gaseous CFI2⁺, singlet, cation of: fluorodiiodomethyl radical
functional: ωB97X-D3(BJ)
harmonic wavenumber (mode 1 of 6 in ascending order): 139 cm-1
harmonic wavenumber (mode 2 of 6 in ascending order): 320 cm-1
harmonic wavenumber (mode 3 of 6 in ascending order): 401 cm-1
harmonic wavenumber (mode 4 of 6 in ascending order): 456 cm-1
harmonic wavenumber (mode 5 of 6 in ascending order): 919 cm-1
harmonic wavenumber (mode 6 of 6 in ascending order): 1329 cm-1

wurtzite gallium(III) nitride, Hᵢ-Fe_Ga, charge 0, Cs symmetry, local vibrational mode: the highest of 4, mainly a stretch of N-H
functional: RPBE at r2SCAN's lattice
harmonic wavenumber: 3118 cm-1

hydroxylated monoclinic HfO2(-111), with 2.3 terminal OH and 2.3 bridging OH per nm², band of the Hf-O stretch of O bonded to Hf and Si (mixed with the skeletal bend at Si bonded to three C and O; one mode per cell) at the reacting site after the step O-H* + SiMe3Cl → O-SiMe3* + HCl, 1.3 nm² cell
functional: r2SCAN+rVV10
remark: such values missed their lab check in r2SCAN+rVV10; the product may have lower forms; less sure, as it couples to atoms that were held
harmonic wavenumber: 426 cm-1
harmonic wavenumber with D in place of H: 402 cm-1

monoclinic zirconium dioxide (P2₁/c), Hᵢ-Si_Zr, charge +1, C1 symmetry, local vibrational mode: the highest of 6, mainly a stretch of O-H
functional: RPBE at r2SCAN's lattice
remark: rough, as the stretch pulls hard on its neighbours
harmonic wavenumber: 3172 cm-1

adsorbate-free β-Si₃N₄(0001) surface, band of the C-H stretch of CH3 bonded to N (the 3rd highest in wavenumber of 3 such; one mode per cell) at the reacting site after the step Hf(NEtMe)4 → Hf(NEtMe)3* + NEtMe*, 1.5 nm² cell
functional: rev-vdW-DF2
remark: such values missed their lab check in r2SCAN+rVV10; the product may have lower forms
harmonic wavenumber: 2583 cm-1

(101)-oriented alpha-cristobalite SiO₂ with 4.9 Q3 Si-OH surface sites per nm², gain peak (mostly the antisymmetric deformation of CH3 bonded to O) in the infrared difference spectrum (after less before, reacting groups only, field normal to the surface, 20 cm-1 line width) of the step O-H* + Hf(MeCp)2Me(OMe) → O-Hf(MeCp)2(OMe)* + CH4, 1.6 nm² cell
functional: r2SCAN+rVV10
remark: such values missed their lab check in r2SCAN+rVV10; the product may have lower forms
harmonic wavenumber: 1491 cm-1

diamond cubic silicon, Nᵢ-Ge_Si, charge +1, Cs symmetry, local vibrational mode: the 2nd highest of 2
functional: PBEsol at r2SCAN's lattice
harmonic wavenumber (64-site cell, one k-point): 826 cm-1

gaseous RuFCl⁻, quartet, anion of: chlorofluororuthenium
functional: ωB97X-D3(BJ)
harmonic wavenumber (mode 1 of 4 in ascending order): 104 cm-1
harmonic wavenumber (mode 2 of 4 in ascending order): 105 cm-1
harmonic wavenumber (mode 3 of 4 in ascending order): 320 cm-1
harmonic wavenumber (mode 4 of 4 in ascending order): 503 cm-1

gaseous RuOI2, name: diiodooxoruthenium
functional: ωB97X-D3(BJ)
remark: a ground state's spin is unsure
harmonic wavenumber (mode 1 of 6 in ascending order): 59 cm-1
harmonic wavenumber (mode 2 of 6 in ascending order): 111 cm-1
harmonic wavenumber (mode 3 of 6 in ascending order): 177 cm-1
harmonic wavenumber (mode 4 of 6 in ascending order): 230 cm-1
harmonic wavenumber (mode 5 of 6 in ascending order): 299 cm-1
harmonic wavenumber (mode 6 of 6 in ascending order): 1090 cm-1

AlN(0001) with 0.75 ML NH₂ and 0.25 ML NH₃ on the top-layer Al atoms, band of the umbrella of NH3 bonded to Al (3 modes per cell), 1.0 nm² cell
functional: rev-vdW-DF2
remark: the slab has an unscreened polarization field
harmonic wavenumber (intensity-weighted mean): 1243 cm-1

corundum (aluminum oxide), Hᵢ-Hf_Al, charge 0, C3 symmetry, local vibrational mode: the 2nd highest of 2, 2-fold degenerate
functional: r2SCAN
harmonic wavenumber: 1241 cm-1
harmonic wavenumber (D in place of the defect's H): 913 cm-1

disilicon dinitride oxide (Si₂N₂O) (Cmc2₁), Hᵢ-P_Si, charge -2, C1 symmetry, local vibrational mode: the 2nd highest of 2, a bend or wag of H across its bond to N
functional: PBEsol at r2SCAN's lattice
remark: may depend on the cell's size and k-points
harmonic wavenumber: 1347 cm-1

clean (0001) surface of ruthenium, band of the up-and-down vibration of H bonded to three Ru (one mode per cell) at the reacting site before the step Et* + H* → C2H6 (earlier: C2H6 dissociates at a bond to H), 1.0 nm² cell
functional: r2SCAN+rVV10
remark: such values missed their lab check in r2SCAN+rVV10
harmonic wavenumber: 1164 cm-1
harmonic wavenumber with D in place of H: 825 cm-1

gaseous SiClBrI, name: bromochloroiodosilyl radical
functional: ωB97X-D3(BJ)
harmonic wavenumber (mode 1 of 6 in ascending order): 94 cm-1
harmonic wavenumber (mode 2 of 6 in ascending order): 123 cm-1
harmonic wavenumber (mode 3 of 6 in ascending order): 179 cm-1
harmonic wavenumber (mode 4 of 6 in ascending order): 351 cm-1
harmonic wavenumber (mode 5 of 6 in ascending order): 471 cm-1
harmonic wavenumber (mode 6 of 6 in ascending order): 571 cm-1

gaseous SeF3⁻, singlet, anion of: selenium trifluoride
functional: ωB97X-D3(BJ)
harmonic wavenumber (mode 1 of 6 in ascending order): 202 cm-1
harmonic wavenumber (mode 2 of 6 in ascending order): 223 cm-1
harmonic wavenumber (mode 3 of 6 in ascending order): 314 cm-1
harmonic wavenumber (mode 4 of 6 in ascending order): 430 cm-1
harmonic wavenumber (mode 5 of 6 in ascending order): 454 cm-1
harmonic wavenumber (mode 6 of 6 in ascending order): 644 cm-1

gaseous Ir(OH)⁻, quartet, anion of: hydroxoiridium
functional: ωB97X-D3(BJ)
remark: a ground state's spin is unsure
harmonic wavenumber (mode 1 of 3 in ascending order): 474 cm-1
harmonic wavenumber (mode 2 of 3 in ascending order): 696 cm-1
harmonic wavenumber (mode 3 of 3 in ascending order): 3811 cm-1